Calculated properties

Compound  Case  Theory  Remark  Result
amorphous phase of ZrO2  reaction Zr-O + NH3 → Zr-NH2 + H-O of one molecule with one Zr-O bond, for one 2.02 Å Zr–O bond chosen for its low-energy transition state, attacked Zr coordinated by 6 O, leaving O by 3 Zr, Zr–O–Zr angles 130° and 132° to that bond  r2SCAN on r2SCAN+rVV10 geometries  barely checked against measurements; a learned potential made the glass; other bonds change too; probably about 0.2 eV too low, to judge by coupled cluster on molecules; the search is unsure in glasses with a metal; the attacked bond doesn't fully break  transition-state energy (relative to the free gas and the empty glass) 0.90 eV
amorphous phase of In-Ga-Zn-O with 1:2:1 cation stoichiometry  O atom (bonded to 1 In, 1 Ga and 1 Zn; to 1 In, 2 Ga and 1 Zn without the defect; 2.72 Å from the defect) at an O vacancy (charge +2; the missing O was bonded to 1 In and 2 Ga; nearest metals Ga at 2.0 Å, In at 2.4 Å, Ga at 2.6 Å, Zn at 2.6 Å and In at 3.2 Å)  r²SCAN  such values missed their lab check; a learned potential made the glass; includes a lasting rearrangement of the glass  quadrupole coupling C_Q of ¹⁷O 5.28 MHz; field-gradient asymmetry η 0.50